First-principles data

Q: What does r²SCANh give for cubic Al₆MgP₄Te₄ [F4̄3m, no. 216]?
A: The E_f is -0.68 eV/atom.

Q: What does DFT (r2SCAN) give for hexagonal Cr₄HfC₅ [P6₃/mmc, no. 194]?
A: The shear modulus G is 207 GPa and the elastic modulus is 511 GPa.

Task: estimate the hybrid DFT (HSE06) result for monoclinic La₅AsP₃ [Cm, no. 8].
Answer: density ρ 5.21 g/cm3 and decomposition energy ΔE_d (compound minus competing phases) 25 meV/atom

Task: estimate the DFT (r2SCAN) result for Sr3O2 [P-1] (remark: the magnetic order is undecided).
Answer: largest local moment 0.09 μB, μ_0M_s 0.00 T and magnitude of the spin polarisation P at the Fermi energy 28 %

Q: What does r²SCAN+rVV10 give for tetragonal SnHg₂S₄ [P4̄2m, no. 111]?
A: The E_f is -0.30 eV/atom.

Q: What does DFT (r2SCAN) give for Ag2RhF6 [P42/mnm]?
A: The largest local moment is 0.37 μB, the μ_0M_s is 0.09 T and the min(E_non-FM) − E_FM is 16 meV per magnetic atom.

Q: What does r²SCAN+rVV10 give for orthorhombic Ga₂FeTe₅ [Pmma, no. 51]?
A: The V/N is 29.3 Å^3/atom.

Q: What does r²SCAN+rVV10 give for the monoclinic HfFe₂CuC₂O₄F₁₂ (001) surface [C2/c, no. 15]?
A: The surface energy γ is 0.48 J/m2.

Task: estimate the r²SCAN+DMFT at 600 K, paramagnetic result for monoclinic V₄GaO₁₀ [C2/m, no. 12] (double counting: following, bands: r2scan, kelvin: 600).
Answer: theoretical paramagnetic-phase band gap from dynamical mean-field theory 0.0 eV, DFT+DMFT mass enhancement factor 1.41, Sommerfeld constant per formula unit calculated within DMFT 16.4 mJ/(mol K²), largest dynamically screened local magnetic moment along a single axis in the paramagnetic phase (DMFT) 0.31 μB and maximum DMFT instantaneous local moment √⟨m_z²⟩ 1.50 μB

Q: What does DFT (r2SCAN) give for orthorhombic BeZnMgO₃ [Pbca, no. 61]?
A: The V/N is 9.8 Å^3/atom.

Q: What does DFT (r2SCAN) give for triclinic WTi₂CoN₅ [P1, no. 1] (remark: the magnetic order is undecided)?
A: The largest local moment is 1.84 μB, the μ_0M_s is 0.24 T and the magnitude of the spin polarisation P at the Fermi energy is 69 %.

Q: What does DFT (r2SCAN) give for monoclinic TcTi₂O₆ [C2/m, no. 12]?
A: The largest local moment is 1.55 μB, the μ_0M_s is 0.00 T and the min(E_non-FM) − E_FM is -75 meV per magnetic atom.